DFT results

wurtzite GaN with Sc on 25% of the cation sites, stress-free, one quasi-random Ga36Sc12N48 cell by DFT-LDA -> lattice constant a 3.239 Å, lattice constant c 5.148 Å
H at an interstitial site in amorphous In-Ga-Zn oxide (In:Ga:Zn = 1:3:2 at. ratio), total charge -1, r(H–Ga) = 1.65 Å, r(H–Zn) = 2.05 Å, r(H···O) = 2.65 Å to the nearest O by r2SCAN meta-GGA (remark: a learned potential made the glass; this method's wavenumbers just missed their lab check) -> highest harmonic wavenumber of H 1549 cm-1, Bader charge of H -0.48 e
Al$_3$Ti (titanium trialuminide) (space group I4/mmm, tetragonal), (211) face, outer planes as cut: Al/Ti/Al/Al at depths of 0.0/0.4/0.8/1.3 Å, axes: 3.8 × 3.8 × 8.6 Å by optB88-vdW//rev-vdW-DF2 (remark: not checked against measurements) -> surface energy (at mid-range chemical potentials) 1.93 J/m2
reaction C6H6* → cyclo[CCHCHCHCHCH]* + H* on Si-terminated hexagonal MoSi2(10-11) by harmonic transition-state theory on RPBE//rev-vdW-DF2 -> log10 of the backward rate constant in s⁻¹ (300 °C, per site at unit coverages) 2.8, log10 of the reaction probability per collision from the gas (300 °C) -13.1
C (carbon) (space group Fd$\bar{3}$m, cubic), substitutional N, -1 charge state, 1 × 10²⁰ defects per cm³, excluding phonon scattering by free carriers by HSE06 (partly with r2SCAN force constants) + T-matrix and Boltzmann transport (remark: the same calculation in r2SCAN missed its lab check on dopants that give free carriers; from a small supercell, whose images affect the defect strongly) -> lattice thermal conductivity at 300 K (free paths limited by boundaries to 20 nm) 68.0 W/(m K), lattice thermal conductivity at 300 K (free paths limited by boundaries to 100 nm) 203 W/(m K), lattice thermal conductivity at 300 K (free paths limited by boundaries to 1000 nm) 481 W/(m K)
amorphous In-Ga-Zn-O (In:Ga:Zn = 2:1:2), O atom (bonded to 3 In and 1 Ga; 2.84 Å from the defect) at an O vacancy holding two H (charge 0; as two H on metals; the missing O was bonded to 2 In, 1 Ga and 1 Zn; nearest metals Zn at 1.9 Å, In at 2.2 Å, Ga at 2.3 Å, In at 2.6 Å and Zn at 3.1 Å) by LAK on r2SCAN geometries (remark: such values missed their lab check; a learned potential made the glass; includes a lasting rearrangement of the glass) -> quadrupole coupling C_Q of ¹⁷O 1.34 MHz
slab model of the orthorhombic Pca21 ZrO$_2$ (101) surface (free-standing, 4 cation layers), c-axis polarization, per 37 Å² cell: 1 extra OH⁻ on the positive side, 1 extra H⁺ on the negative side by r2SCAN+rVV10 (remark: not checked against measurements; sensitive to the arrangement of H) -> vacuum level at the polarization's positive face minus that at its negative face -0.20 eV, change in ionisation energy from the bare film (from the bulk band edge, mean of both faces) 0.12 eV
3C-carborundum (space group F$\bar{4}$3m, cubic), Sb dopant on a C site, +1 charge state, 1 × 10²⁰ defects per cm³, excluding phonon scattering by free carriers by r2SCAN + T-matrix and Boltzmann transport (remark: this method missed its lab check on dopants that give free carriers; the defect's scattering is probably a little low; may not be converged in the phonon mesh) -> lattice thermal conductivity at 300 K (free paths limited by boundaries to 20 nm) 28.4 W/(m K), lattice thermal conductivity at 300 K (free paths limited by boundaries to 100 nm) 59.2 W/(m K), lattice thermal conductivity at 300 K (free paths limited by boundaries to 1000 nm) 91.5 W/(m K)
gaseous MoCl2(OH), name: dichloro(hydroxo)molybdenum by ωB97M-V without VV10//ωB97X-D3(BJ) (remark: not checked against measurements) -> mean static electronic polarizability 10.8 Å³
amorphous In-Ga-Zn-O (In:Ga:Zn = 1:1:2), O atom (bonded to 2 In, 1 Ga and 1 Zn; 3.96 Å from the defect) at interstitial H (charge +1; as a hydroxyl; nearest metals Zn at 2.3 Å, Zn at 2.5 Å, Ga at 2.5 Å, In at 2.9 Å and Ga at 3.0 Å) by LAK on r2SCAN geometries (remark: such values missed their lab check; a learned potential made the glass) -> quadrupole coupling C_Q of ¹⁷O 4.01 MHz
clean W(110), H2 adsorbed, supercell area of 1.13 nm² by r2SCAN+rVV10 (remark: the adsorbed molecule has a nearly broken bond) -> molecular adsorption energy (negative if bound) -0.57 eV
wurtzite-phase AlN in which 12.5% of the cations are replaced by magnesium and 12.5% by hafnium, with the substituents filling entire cation columns along the polar axis, relaxed lattice, Al$_{36}$Mg$_6$Hf$_6$N$_{48}$ simulation cell by DFT (PBEsol) (remark: the same calculation in HSE06 missed its lab check) -> theoretical band gap (counting any defect levels) 3.39 eV
C vacancy near the interface of SiO2 on 4H-SiC(11-20), on the 4H-SiC side, 5.3 Å from interface 2, site with 4 Si nearest neighbors by HSE06 hybrid DFT (remark: one site in one model; a metastable level; this method missed its lab check; includes rebonding) -> vertical level above valence band of 4H-SiC (charge -1 to -2) 3.59 eV, relaxation energy after the vertical transition (charge -1 to -2) 0.82 eV, vertical level above valence band of 4H-SiC (charge -2 to -1) 2.14 eV, relaxation energy after the vertical transition (charge -2 to -1) 0.63 eV, mass-weighted displacement ΔQ between the charge states (-1/-2) 4.2 amu^½ Å
gaseous NiF, name: nickel monofluoride by ωB97X-D3(BJ) -> zero-point energy 0.037 eV, harmonic wavenumber 599 cm-1
2nd TS for Si-Ge cleavage with OH⁻(aq) as the etching species and the Si(SiH$_3$)$_2$(OH)-GeH$_3$ cluster standing in for SiGe, 3 further explicit waters, etchant at 1 mol/L, direct path with no adduct; at this point: H transfer by B3LYP-D4/C-PCM -> Si-Ge distance (bond to the leaving group) 4.101 Å, magnitude of the imaginary frequency 1403 cm-1
amorphous Ta$_2$O$_5$ film surface with an areal OH density of 4.7/nm², bis(ethylcyclopentadienyl)ruthenium adsorbed on a full inhibitor layer of (dimethylamino)trimethylsilane (bound by SiMe3(NMe2) + H* → SiC3H9* + C2H7N; 3.9 per nm²), less one molecule per cell,, supercell area of 1.27 nm² by HSE06-D3(BJ)//r2SCAN+rVV10 (remark: not checked against measurements; crowded by its periodic images; one patch of a glass that a learned potential made; the slab has a lower form) -> molecular adsorption energy (negative if bound) -0.80 eV
GaAs (space group F-43m), ordered alloy with Zn on 1 of 8 Ga sites, neutral Ga7ZnAs8 cell of symmetry F-43m, in shear on (111) along [11-2], other stresses relaxed by r2SCAN meta-GGA -> true shear stress (at 1.4% shear strain) 0.40 GPa, true shear stress (at 3.5% shear strain) 0.99 GPa, true shear stress (at 7% shear strain) 1.92 GPa, true shear stress (at 10.5% shear strain) 2.80 GPa, true shear stress (at 14% shear strain) 3.59 GPa, true shear stress (at 17.5% shear strain) 4.26 GPa
monoclinic hafnium(IV) oxide, Rh dopant on a Hf site, net spin moment: 2 μB for charge +1, 1 μB for charge 0 by HSE06 hybrid DFT (remark: the spin is unsure) -> transition level above valence band (+1/0) 0.90 eV, transition level below conduction band (+1/0) 4.82 eV
2H-tungsten(IV) selenide (space group P6$_3$/mmc, hexagonal), H at an interstitial site paired with a P dopant on a Se site, 2H polytype, at the measured lattice, charge 0, C3v symmetry, local vibrational mode: the 2nd highest of 4, a bend or wag of H across its bond to P, 2-fold degenerate by DFT (PBEsol) -> harmonic wavenumber 586 cm-1
amorphous Al2O3 with 7.2 OH per nm², dichlorobis(cyclopentadienyl)hafnium adsorbed, 1.11 nm² cell by rev-vdW-DF2//r2SCAN+rVV10 (remark: not checked against measurements; one patch of a glass that a learned potential made; the slab has a lower form) -> molecular adsorption energy (negative if bound) -1.19 eV
aqueous-phase reaction of H2O with Ge(OH)$_3$-GeH$_3$ (Ge cluster model) that breaks the Ge-Ge bond, 3 additional explicit water molecules, pure water, associative mechanism by LC-ωPBE-D3(BJ)/SMD//B3LYP-D4 (remark: this method missed its lab check; ωB97M-V's barriers for Ge and SiGe are far above those from measured etch rates) -> Gibbs energy barrier at 25 °C (largest rise from the reactants or any minimum reached first) 169.7 kJ/mol, log10 of the Eyring rate per bond in s⁻¹ (25 °C, in pure water) -16.9
methylated a-SiO$_2$ (SiOCH model) with 2.8 Si-CH$_3$ and 1.4 OH per nm², full inhibitor layer of aniline (bound by aniline → C6H6N* + H*, opening a bond of the surface), inhibitor coverage 4.1 nm⁻² (molecules), 1.45 nm² cell by ωB97M-V//r2SCAN+rVV10 (remark: r2SCAN+rVV10 missed its lab check on layers' densities and losses; one patch of a glass that a learned potential made; sensitive to the site; the layer with a gap isn't in its best packing; the slab may have a lower form; this layer may not form) -> reaction energy of putting back the most weakly held molecule -0.67 eV
ZrO$_2$ on Al$_2$O$_3$ (both amorphous), O atom (bonded to 3 Al at 1.78 to 1.97 Å; 2.4 Å from the defect's centre; 1.6 Å into the amorphous Al2O3 from the interface) at an O vacancy (charge 0; 0.3 Å into the amorphous Al2O3 from the interface) in a stack by r2SCAN ΔSCF on HSE06 geometries (remark: atoms' shifts narrowly missed their lab check; one small model of the interface; includes this model's interface dipole) -> core-level O 1s binding-energy shift (relative to the mean line inside the amorphous ZrO2 without the defect) 1.14 eV
SnF$_4$⁻ formation through loss of neutral PH$_3$ in DEA to gaseous SnF$_4$(PH$_3$) by ωB97M-V//ωB97X-D3(BJ) (remark: not checked against measurements) -> thermochemical threshold energy at 0 K -1.95 eV
vacancy-compensated Gd-doped HfO$_2$ (monoclinic, P21/c) with 12.5% Gd on cation sites and 3.12% vacancies on O sites, Hf$_{28}$Gd$_4$O$_{62}$ SQS supercell, one configuration, matched to the polar phase's (001) plane at 0% biaxial strain, own lowest-energy orientation by r2SCAN+rVV10 -> density 9.841 g/cm³, effective polar phonon frequency 335 cm-1
Ge(001)-(2×1):H, neutral Sb atom on Ge's site, surface supercell of 1.28 nm² by r2SCAN+rVV10 -> mean length of the Sb atom's bonds to the host (in the top atomic layer) 2.65 Å, mean length of the Sb atom's bonds to the host (in the second atomic layer) 2.65 Å, mean length of the Sb atom's bonds to the host (in the third atomic layer (between the dimer rows)) 2.66 Å, mean length of the Sb atom's bonds to the host (in the third atomic layer (under a dimer row)) 2.62 Å, mean length of the Sb atom's bonds to the host (in the fourth atomic layer (between the dimer rows)) 2.65 Å, mean length of the Sb atom's bonds to the host (in the fourth atomic layer (under a dimer row)) 2.60 Å
methylated silica glass (SiCOH) with three Si atoms per methyl group (simulation cell Si$_{30}$C$_{10}$O$_{55}$H$_{30}$), one H2O molecule, most stable site in a single supercell, center 2.47 Å from the nearest unperturbed host atom, shortest guest–host distance d(H–O) = 1.90 Å, static by r2SCAN+rVV10 (remark: the glass is a bond-switching model) -> harmonic wavenumber of the guest with the glass held still (7th highest mode) 170 cm-1, harmonic wavenumber of the guest with the glass held still (8th highest mode) 140 cm-1, harmonic wavenumber of the guest with the glass held still (9th highest mode) 90 cm-1
HfF4(100), reaction Hf* + 4 F* + 4 HNMe2(g) → Hf vacancy + Hf(NMe2)4(g) + 4 HF(g) at a top Hf atom (originally bonded to 6 F), 1.52 nm² cell by ωB97M-V//r2SCAN+rVV10 (remark: r2SCAN+rVV10 missed its lab check on which materials etch) -> overall reaction energy per atom removed 8.40 eV
CN on CoAl(110) with mixed Al/Co termination, A = 0.91 nm² by rev-vdW-DF2 (remark: at best metastable in rev-vdW-DF2) -> work function (8.8 per nm²) 7.00 eV, mean Bader charge per adsorbate (8.8 per nm²) -0.98 e
InGaZnO$_4$ (amorphous, quench rate = 270 K/ps), O atom (bonded to 1 In, 2 Ga and 1 Zn; 3.40 Å from the defect) at interstitial H (charge -1; as H on metal; nearest metals Ga at 1.7 Å, Zn at 1.8 Å, Zn at 2.6 Å, In at 3.0 Å and Ga at 3.1 Å) by r2SCAN meta-GGA (remark: not checked against measurements; a learned potential made the glass; usually not the lowest form at this charge; without the cell's charged background, about 0.2 eV higher per unit of positive charge; with the core hole its sign may differ) -> initial-state O 1s binding-energy shift (relative to its element's mean in the defect-free film) 0.60 eV, initial-state O 1s binding-energy shift (relative to the same atom without the defect) 0.03 eV
Si(100)-(2×1), with one H on each dimer atom versus amorphous SiO2 with 4.1 OH per nm², initial uptake of tricarbonyl(trimethylenemethane)ruthenium after the inhibitor (dimethylamino)trimethylsilane (100 Pa; a layer with a one-molecule gap in each cell wherever it stays), precursor at 10 Pa by transition-state theory on r2SCAN+rVV10 (no better than guessing on published processes) (remark: this method missed its lab check on sticking probabilities; first steps on ideal surfaces, not a film's selectivity; one patch of a glass that a learned potential made; the reference surface relaxed to a lower form; the slab has a lower form; this approach missed its lab check on selectivity; uptake on H-terminated Si is rough; uptake on SiO2 is rough) -> log10 of the uptake rate on H-terminated Si over that on SiO2 (150 °C) 0.4
Si(100)-(2×1), with one H on each dimer atom, reaction Si-H* + TiBr4 → Si-TiBr3* + HBr, 1.18 nm² cell, gas at 10 Pa by transition-state theory on optB88-vdW//r2SCAN+rVV10 (remark: r2SCAN+rVV10 missed its lab check on sticking probabilities; with estimated vibrations) -> log10 of the net rate per site in s⁻¹, ignoring competing reactions (150 °C) -14.5, log10 of the net rate per site in s⁻¹, ignoring competing reactions (250 °C) -11.8, log10 of the net rate per site in s⁻¹, ignoring competing reactions (350 °C) -10.0, log10 of the net rate per site in s⁻¹, ignoring competing reactions (450 °C) -8.7